* MgHfRhIn (P4mm), (100) surface, ending in half a plane of MgHf over RhIn: r2SCAN average surface stress (fxx + fyy)/2 (positive in tension) 1.0 N/m
* (001) Ru2BaGe2 surface (Fddd), terminated by half a plane of Ru, with BaGe2 beneath: r2SCAN average surface stress (fxx + fyy)/2 (positive in tension) 1.2 N/m
* (021) CoZr3 surface (Cmcm), Zr-terminated, with ZrCo beneath: r2SCAN average surface stress (fxx + fyy)/2 (positive in tension) -0.1 N/m
* ScZn12 (I4/mmm), (110) surface, ending in half a plane of Zn over 2 Zn and 2 Zn: r2SCAN average surface stress (fxx + fyy)/2 (positive in tension) 2.0 N/m
* (10-10) In2Se3 surface (P-3m1), terminated by Se (out of InSe), with In (out of InSe) and Se beneath: r2SCAN+rVV10 average surface stress (fxx + fyy)/2 (positive in tension) 0.1 N/m
* (110) AlCo2U2 surface (P4/mbm), terminated by half a plane of U2Co2, with Co beneath: r2SCAN average surface stress (fxx + fyy)/2 (positive in tension) 1.3 N/m
* (100) Bi2AlTi4 surface (I4/mcm), Ti-terminated, with Bi beneath: r2SCAN average surface stress (fxx + fyy)/2 (positive in tension) 0.6 N/m
* (101) Au2LaSi2 surface (I4/mmm), terminated by half a plane of La, with Au beneath: r2SCAN average surface stress (fxx + fyy)/2 (positive in tension) 1.6 N/m
* GaAlSb2 (P-4m2), (112) surface, ending in GaAlSb2 over GaAlSb2: r2SCAN+rVV10 average surface stress (fxx + fyy)/2 (positive in tension) 0.5 N/m
* (001) RuBa2O2Se2 surface (C2/m), BaSe-terminated, with O beneath: r2SCAN average surface stress (fxx + fyy)/2 (positive in tension) 0.7 N/m
* (100) Co3YBa4O12 surface (C2/m), O-terminated, with Ba beneath: r2SCAN average surface stress (fxx + fyy)/2 (positive in tension) 0.8 N/m
* (103) Co2YGe2 surface (I4/mmm), Co-terminated, with Ge beneath: r2SCAN average surface stress (fxx + fyy)/2 (positive in tension) 0.4 N/m
* (110) BiCa2O4 surface (Fd-3m), terminated by half a plane of CaO2, with CaBiO2 beneath: r2SCAN average surface stress (fxx + fyy)/2 (positive in tension) 0.4 N/m
* (001) In4Ba9 surface (I4/m), In4Ba9-terminated, with In4Ba9 beneath: r2SCAN average surface stress (fxx + fyy)/2 (positive in tension) 0.3 N/m
* rutile VO2 (P42/mnm), (110) surface, ending in O over V2O2: r2SCAN average surface stress (fxx + fyy)/2 (positive in tension) 2.0 N/m
* (101) Bi3AsTe3 surface (P2_1/m), Bi-terminated, with AsTe3 beneath: r2SCAN+rVV10 average surface stress (fxx + fyy)/2 (positive in tension) 0.3 N/m
* Sc6CN2 (C2/m), (20-1) surface, ending in 3 Sc over CN2: r2SCAN average surface stress (fxx + fyy)/2 (positive in tension) 0.9 N/m
* cubic GeTe (Fm-3m), (311) surface, ending in half a plane of Te over Ge: r2SCAN+rVV10 average surface stress (fxx + fyy)/2 (positive in tension) 0.1 N/m
* BiCu3S4 (I-42m), (102) surface, ending in S over BiCu3S2: r2SCAN average surface stress (fxx + fyy)/2 (positive in tension) 0.3 N/m
* In4GeS3 (I4/mmm), (100) surface, ending in In4GeS3 over In4GeS3: r2SCAN average surface stress (fxx + fyy)/2 (positive in tension) 1.3 N/m
* HfPdGe (P21/m), (001) surface, ending in HfPdGe over Pd: r2SCAN average surface stress (fxx + fyy)/2 (positive in tension) 3.3 N/m
* (101) Fe2SrP2 surface (I4/mmm), terminated by half a plane of Sr, with Fe beneath: r2SCAN average surface stress (fxx + fyy)/2 (positive in tension) -0.3 N/m
* (100) CoMoW2B3 surface (Cmcm), CoMoW2B3-terminated, with CoMoW2B3 beneath: r2SCAN average surface stress (fxx + fyy)/2 (positive in tension) 3.1 N/m
* (01-18) AuPd3Mg4 surface (R-3m), AuPd3Mg4-terminated, with AuPd3Mg4 beneath: r2SCAN average surface stress (fxx + fyy)/2 (positive in tension) 1.4 N/m